## LiSrLaHf3O9 (P3m1)
PBE results
remark: doubtful
electron band mass: 2.07 m_0

## Mg2Cl3Br (P3m1)
PBE+D3(BJ) results
cell volume per atom: 23 Å3/atom

## Na2FeCoAs2 (sodium iron cobalt arsenide) (P-4m2, #115)
PET-OMat-S (machine-learned potential) results
bulk modulus: 44 GPa

## TaSe2, sheet
PBE results
density of electronic states g(E) within roughly 0.2 eV on either side of the Fermi level: 0.807 states/eV per atom
mean 2D Young's modulus: 86.72 N/m